{"formula": "cubic PtAl2", "sg": "Fm-3m", "case": "cubic fluorite, shear plane (110), shear direction [1-10], all other σ_ij = 0", "xc": "DFT-r2SCAN", "remark": "this method missed its lab check; in r2SCAN an instability sets in before the peak", "normalized ideal shear strength τ_max/G": 0.549}